DFT results

SnC (R3m), ε_biax = -0.75% in the (0001) plane; DFT-r2SCAN; conduction-band effective mass: 0.09 m₀
LiGaSSe (I212121); DFT-PBE; conduction-band effective mass: 0.29 m₀
GaAlP₂ (Pmc2₁), applied [010]–[001] shear of +2.25%; GLLB-SC; conduction-band effective mass: 0.32 m₀
SnPbHf₂O₆ (Amm2), ε_biax = +1% in the (010) plane; DFT-PBE; conduction-band effective mass: 0.36 m₀
Sc4GaAl3N8 (Pm); DFT-PBEsol (remark: doubtful); conduction-band effective mass: 0.23 m₀
Pb₂SSe (P4/nmm), (001) biaxial strain, ε_∥ = +1.5%, ε_⊥ = 0; DFT-PBEsol (remark: doubtful: the gap is so narrow that the bands may be inverted); conduction-band effective mass: 0.12 m₀
AlCu₂InO₄ (P2/m); LAK; conduction-band effective mass: 0.56 m₀
Mo₃WS₈ (Imm2), ε_biax = +1% in the (010) plane; GFN1-xTB (tight binding) (remark: doubtful: it relaxed to a cell whose proportions differ from the given one's by over 8%); conduction-band effective mass: 0.80 m₀
La₂ScAlO₆ (C2/m); r2SCAN+rVV10; conduction-band effective mass: 0.89 m₀
Tl₂CO₃ (C2/m); DFT-r2SCAN; conduction-band effective mass: 0.50 m₀
orthorhombic tridymite (SiO₂) (C222₁), ε = +1% along [100], all other strain components zero; DFT-PBE; conduction-band effective mass: 0.56 m₀; vs experimental value: SiO2 (amorphous): electron mass 0.5 m_e (film, tunnelling effective mass, thermally grown thin oxide, Fowler-Nordheim tunnelling)
ScGa₂AlO₆ (R3), ε_biax = -0.75% in the (0001) plane; DFT-PBE; conduction-band effective mass: 0.39 m₀